{"formula": "tetragonal CuHgTe2", "sg": "I-42d, tetragonal", "case": "(103) surface", "xc": "RPBE", "remark": "on (103), C next to Cu, O to Cu and Te", "energy of CO2's fragments side by side in RPBE [eV]": 1.96}
{"formula": "HfPtSi", "sg": "Pnma", "xc": "DFT-r2SCAN", "formation energy [eV per atom]": -1.16}
{"formula": "monoclinic PrTa3O9", "sg": "P2_1/m, monoclinic", "xc": "DFT-r2SCAN", "formation energy [eV per atom]": -3.30}
{"formula": "tetragonal Cu2BeSnTe4", "sg": "I-4, tetragonal", "case": "(101) surface", "xc": "DFT-r2SCAN", "surface energy [J/m²]": 0.41}
{"formula": "Cd2TeSe", "sg": "P-4m2", "xc": "DD-r²SCANH with spin-orbit coupling", "calculated band gap [eV]": 1.43}
{"formula": "tetragonal WCr2", "sg": "I4/mmm, tetragonal", "case": "(102) surface", "xc": "DFT-r2SCAN", "surface energy [J/m²]": 3.17}
{"formula": "chalcopyrite AgAlSe2", "xc": "a fit to the RPA's screening (on r²SCAN's bands)", "inverse range of the screening [Å⁻¹]": 1.21}
{"formula": "Zr5Ge4", "sg": "P41212", "xc": "DFT-r2SCAN", "volume [Å³ per atom]": 19.3}